DFT results

1. substitutional C on the O site near the amorphous Al₂O₃/bixbyite In₂O₃(001) interface, depth into In₂O₃ (bixbyite) from interface 1: 2.5 Å: r2SCAN meta-GGA (remark: one site in one model; the defect moves or rebonds away from this site; includes a wider rearrangement of the stack; an unsure charge correction; the same calculation in HSE06 missed its lab check) transition level above valence band of bixbyite In2O3 (+6/+2) 1.43 eV